Formula, Case, Functional, Remark, Total electron-impact ionization cross section at 70 eV [Å²], Total electron-impact ionization cross section at 100 eV [Å²], Total electron-impact ionization cross section at 200 eV [Å²], Total electron-impact ionization cross section at 500 eV [Å²], Total electron-impact ionization cross section at 1000 eV [Å²]
gaseous Ga(allyl)Me2, name: (allyl)dimethylgallium, binary-encounter-Bethe (BEB) theory on Hartree-Fock orbitals with an ωB97M-V threshold, not checked against measurements, 16.4, 16.0, 12.7, 7.59, 4.68
gaseous Rh(SiH3)(CO)3, name: tricarbonyl(silyl)rhodium, binary-encounter-Bethe (BEB) theory on Hartree-Fock orbitals with an ωB97M-V threshold, not checked against measurements; Hartree-Fock's electronic state may differ from DFT's, 16.5, 16.5, 13.8, 8.42, 5.20
gaseous C2H3, name: vinyl radical, binary-encounter-Bethe (BEB) theory on Hartree-Fock orbitals with an ωB97M-V threshold, not checked against measurements, 5.14, 4.95, 3.87, 2.24, 1.35
gaseous ZnEtBr, name: bromo(ethyl)zinc, binary-encounter-Bethe (BEB) theory on Hartree-Fock orbitals with an ωB97M-V threshold, not checked against measurements, 12.2, 11.8, 9.42, 5.72, 3.56
gaseous Ru(allyl)(CO)2, name: (allyl)dicarbonylruthenium, binary-encounter-Bethe (BEB) theory on Hartree-Fock orbitals with an ωB97M-V threshold, not checked against measurements; Hartree-Fock's electronic state may differ from DFT's, 17.5, 17.4, 14.4, 8.71, 5.36
gaseous AlBr3(NCMe), name: (acetonitrile)tribromoaluminium, binary-encounter-Bethe (BEB) theory on Hartree-Fock orbitals with an ωB97M-V threshold, not checked against measurements, 20.5, 19.3, 14.6, 8.28, 4.95
gaseous IrI3, name: iridium triiodide, binary-encounter-Bethe (BEB) theory on Hartree-Fock orbitals with an ωB97M-V threshold, not checked against measurements; its ionization threshold is unsure; Hartree-Fock's electronic state may differ from DFT's; a ground state's spin is unsure, 20.7, 19.2, 14.3, 8.05, 4.79
gaseous GeH3(SiMe3), name: (trimethylsilyl)germane, binary-encounter-Bethe (BEB) theory on Hartree-Fock orbitals with an ωB97M-V threshold, not checked against measurements, 16.5, 15.7, 12.0, 6.78, 4.05